Computed values

CaInP (P4/nmm) | r2SCAN+rVV10 | (ρλ)_max (worst transport axis): 66.8 ×10⁻¹⁶ Ω m²
BaPdRuO6 (P312) | r2SCAN | unscreened plasma energy of the conduction electrons: 0.83 eV | energy of the lowest plasmon mode: 7.99 eV | solar energy absorption of an opaque layer: 73 % | visible light transmission (VLT) through a 10 nm film: 58 % | mean imaginary part of the interband dielectric function from 800 to 2500 nm: 2.4
Sr3Zn2Si3 (Cmcm) | r2SCAN | plasma energy: 2.18 eV | root mean square (RMS) electron velocity on the Fermi surface: 2.88 ×10⁵ m/s | bulk resistivity × electron mean free path: 38.1 ×10⁻¹⁶ Ω m² | smallest principal plasma frequency: 1.51 eV | largest principal value of ω_p: 2.90 eV | resistivity × MFP along the best axis: 26.7 ×10⁻¹⁶ Ω m²
ordered Ga0.5Al0.5Sb (P-4m2) | r2SCAN+rVV10 | E above hull: 4 meV/atom | E_coh per atom: 3.31 eV/atom | ρ_calc: 4.90 g cm⁻³ | formation energy E_f calculated with spin–orbit coupling (SOC): -0.217 eV/atom
TiPtCu (I4mm) | r2SCAN | optical dielectric constant (real part, 633 nm): 8.8 | imaginary part of the relative permittivity at 633 nm: 16
CaCuW2O8 (P-1) | r2SCAN+U | mean Cu spin moment together with the spin it induces in its surroundings: 1 μB
Ti5NbRu6 (Immm) | r2SCAN | CIELAB lightness L*: 81 | a*: 1 | CIELAB yellow-blue coordinate b*: -4 | metric chroma C*_ab: 4
C18H28Br2O2 (P-1) | r2SCAN+rVV10 | hole effective mass m_h* at 3° from [100]: 4.1 m_0 | m* of holes at 20° from the c-axis: 17 m_0